Calculated properties

Crystal	Symmetry	System	Theory	Remark	Result
SnGe7Se7Te	Pmm2	neutral Se vacancy (site 3 of 5), 32-atom cell, from the pure elements	SOGGA	doubtful: it includes the strain energy of another functional's geometry	E_f 2.24 eV
Mg4LaIr2	P42/mnm	(100) surface, 4.2 Å film	PET-MAD-S 1.6 (machine-learned potential)	-	surface energy γ 1.28 J/m2
BaRhPd2Ga4	R-3m	(11-20) surface, 10.6 Å film	GAM	doubtful: it includes the strain energy of another functional's geometry	surface energy γ 0.78 J/m2
Zn₃Mg₂S₄Se	Cm	-	DFT (PBEsol)	without LO-TO splitting	top zone-centre optical mode 366 cm⁻¹
chalcopyrite GaAlAs2	I-42d	neutral Ga-on-As antisite, 40-atom cell	HSE06 hybrid DFT	-	theoretical largest gap near EF 0.744 eV; cell spin magnetic moment 2 Bohr magnetons; maximum spin magnetic moment on a single atom 0.298 Bohr magnetons
Nb₃C₂	R3̄c	neutral H interstitial (Hᵢ), 40-atom simulation cell, C-rich chemical potentials	r²SCAN+SOC	doubtful: it includes the strain energy of another functional's geometry	E_f -0.22 eV
In₅Al₃P₂Sb₆	Pm	-	HSE06 hybrid DFT	doubtful: it includes the strain energy of another functional's geometry	formation energy from the elements -0.24 eV atom⁻¹
AuMoV₂	P4/mmm	Hg substituting for Au (Hg_Au), 1-in-8 replacement	vdW-DF3-opt2	-	density of electronic states g(E) within roughly 0.4 eV on either side of the Fermi level 1.094 states/eV per atom
NiFr₂H₄	I4/mmm	-	PET-MAD-S 1.6 (machine-learned potential)	-	V/N 25.4 Å3/atom
Na₂B₂Se₇	P1̄	-	HSE06 hybrid DFT	-	theoretical largest gap near EF 2.555 eV; theoretical energy gap between occupied and unoccupied states 2.555 eV
TaSn2	I4/mcm	(101) surface, 8.6 Å film	MS-PBEl	doubtful: it includes the strain energy of another functional's geometry	surface energy γ 1.17 J/m2
PdBaSbO₆	P312	neutral O vacancy (V_O), 27-atom host supercell	r2SCAN meta-GGA	-	density of electronic states g(E) within roughly 0.4 eV on either side of the Fermi level 0.518 states/eV per atom
β-Co2As2O7	C2/m	(110) surface, 9.9 Å film	DFT (PBEsol)	-	maximum spin magnetic moment on a single atom 2.526 Bohr magnetons
PdFeHf₂Sb₂	I4̄2d	-	DFT (PBEsol)	-	compression modulus 147 GPa
MgZn5S3Te3	P3m1	neutral S vacancy (site 1 of 3), 36-atom cell, from the pure elements	HSE06 hybrid DFT	doubtful: it includes the strain energy of another functional's geometry	E_f 3.68 eV
Mo₄W₃Nb₄	-	slab model of the (110) surface, around 9 Å in thickness, indices relative to the ordered structure's axes, outermost W exchanged for Co	r2SCAN meta-GGA	-	density of electronic states g(E) within roughly 0.2 eV on either side of the Fermi level 0.792 states/eV per atom; degree of spin polarisation around EF -8.17 %; maximum spin magnetic moment on a single atom 1.603 Bohr magnetons